First-principles data

Calculations on Ba2La2O2SeS2 (C2/m) with r²SCAN yield a mean electron effective mass of 0.74 electron masses.

With MGGAC, we obtain for CaMg3Se4 (Pm-3m, No. 221) a mean electron effective mass of 0.31 electron masses.

With r²SCAN, we obtain for Cu2MgSnS2Se2 (C2) a mean electron effective mass of 0.11 electron masses.

With r²SCAN, we obtain for BaMg3O4 (Pm-3m, No. 221) a mean electron effective mass of 0.27 electron masses.

Calculations on Cu2HgSiSe3S (Cm, No. 8) with r²SCAN yield a mean electron effective mass of 0.09 electron masses.

With HLE17, we obtain for Ca2AlSbO6 (C2/m, No. 12) a mean electron effective mass of 0.52 electron masses.

Calculations on LiCd2AlO4 (I-42m, No. 121) with AM05 yield a mean electron effective mass of 0.28 electron masses.

Calculations on CuCd2GaS4 (I-4, No. 82) with DFT-LDA yield a mean electron effective mass of 0.08 electron masses.

With WC, we obtain for ordered Mg0.5Hg0.5O (R-3m, No. 166) (remark: doubtful) a mean electron effective mass of 0.43 electron masses.

With DFT-LDA, we obtain for Na2Li2SrP2 (R-3m) a mean electron effective mass of 0.38 electron masses.

Calculations on Na4Be4As3P (I4mm, No. 107) with r²SCAN (remark: doubtful) yield a mean electron effective mass of 0.48 electron masses.

With GGA-PBEsol, we obtain for AgInGa4S4Se4 (P-42m) a mean electron effective mass of 0.14 electron masses.

Calculations on Cs2Li2SeTe (P4mm) with MS-PBEl yield a mean electron effective mass of 0.30 electron masses.

With DFT-LDA, we obtain for Ca2MgO3 (P-3m1) a mean electron effective mass of 0.63 electron masses.

Calculations on BaSr2Bi2 (P-3m1) with GGA-PBEsol (remark: doubtful: two programs disagree under PBEsol) yield a mean electron effective mass of 0.10 electron masses.

Calculations on ZnCdSn3O8 (Cm) with SOGGA yield a mean electron effective mass of 0.22 electron masses.